Computed values

formula & symmetry & case & method & remark & result \\
\hline
SrWN$_{3}$ & P2$_{1}$/c & - & the study of doping limits (r2SCAN, against HSE06's band edges) & - & n-type Fermi-level pinning position below the conduction band edge 0.09 eV; p-type dopability limit above the valence band edge 0.56 eV; larger of the n-type and p-type doping limits 0.56 eV \\
CaB$_{2}$C$_{6}$ (010) surface & Fmm2 & - & r²SCAN & on (010), with the saddle 0.10 eV below the gas & r2SCAN H$_{2}$(g) dissociative chemisorption barrier 0 eV \\
CdGaSbTe & I212121 & - & HSE06 & - & calculated E$_{g}$^dir 0.98 eV; calculated fundamental gap including spin–orbit effects 0.73 eV \\
ThNi$_{2}$Al$_{3}$ (10$\bar{1}$0) surface & P6/mmm & no spin & r²SCAN & - & surface energy per unit area 1.6 J/m2 \\
Sc$_{2}$Mg$_{2}$Ni & I4/mmm & - & r2SCAN+rVV10 & - & bulk modulus 61 GPa \\
Bi2TiO5 & Cmc21 & - & HSE06 & - & calculated E$_{g}$^dir 3.88 eV; calculated fundamental gap including spin–orbit effects 3.60 eV \\
Zn2Ga2S5 & R3m & - & r2SCAN+rVV10 & - & magnetic moment 0.0 μB/atom \\
Y$_{16}$SnRu$_{15}$O$_{48}$ & P$\bar{1}$ & - & r²SCAN & - & mean atomic volume 12 Å3/atom \\